Simulation summary

When NbTaWMo (Cmm2) is calculated with PET-OMat-S (machine-learned potential), the formation enthalpy is -0.06 eV/atom.
We ran r²SCAN on K4HClBr2 (P2/m) and found that its formation enthalpy is -1.65 eV/atom.
When Ca3Mg3Ga2 (P-62m) is calculated with HSE (remark: doubtful: it includes the strain energy of another functional's geometry), the formation enthalpy is -0.20 eV/atom.
We ran HSE on Nb4InC2S (P-6m2) (remark: doubtful: it includes the strain energy of another functional's geometry) and found that its formation enthalpy is -0.78 eV/atom.
We ran HSE on Ni6AlAs (P4/mmm) (remark: doubtful: it includes the strain energy of another functional's geometry) and found that its formation enthalpy is -0.29 eV/atom.
We ran GGA-PBEsol on LaSc2Al3 (P4/mmm) and found that its formation enthalpy is -0.42 eV/atom.
We ran HSE on SrHg2Ga2 (I4/mmm) and found that its formation enthalpy is -0.35 eV/atom.
We ran SCAN+rVV10 on HfZr2S6 (P-31m) and found that its formation enthalpy is -1.84 eV/atom.